dissociation of adsorbed CH3CH2I into adsorbed CH2CH2I and H on O-precovered Ru(0001) (9.8 O atoms per nm²), 1.02 nm² cell
functional: r2SCAN+rVV10//rev-vdW-DF2
remark: the same calculation in rev-vdW-DF2 missed its lab check on clean surfaces' barriers; the barrier may be too high, as the path starts above the reactants' lowest state
reaction barrier measured from the adsorbed reactant: 1.17 eV
reverse reaction barrier with respect to separately adsorbed products: 0.56 eV

H elimination from adsorbed SiH3CH3 to adsorbed SiH2CH3 on Si-terminated IrSi(011) (lattice axes b < a < c) carrying 5.1 F/nm², 1.57 nm² cell
functional: rev-vdW-DF2
remark: not checked against measurements; it may split as it lands
ΔE_rxn (species adsorbed separately): -1.62 eV

diffusion of the interstitial H along the coincidence interface of Al3Sc(111) with N-terminated wurtzite AlN(000-1), matched at 4:13 surface cells, rotated by 13.9°, AlN strained by 3.2% and 3.2%
functional: RPBE
remark: the same calculation in r2SCAN missed its lab check; an idealized interface
diffusion barrier along [10-1]: 0.63 eV
diffusion barrier along [-12-1]: 0.63 eV
lowest activation energy for migration along the boundary minus that in the bulk: 0.48 eV
migration barrier in the easiest direction minus the bulk's, plus the segregation energy: -0.44 eV

CH3CH2I adsorbed on Rh(111) precovered with 1.9 acac per nm², 1.57 nm² cell, acac: acetylacetonate
functional: rev-vdW-DF2
remark: this method missed its lab check on clean surfaces; the clean surface's cell may differ in width
E_ads − E_ads(clean surface), positive if weaker: 0.20 eV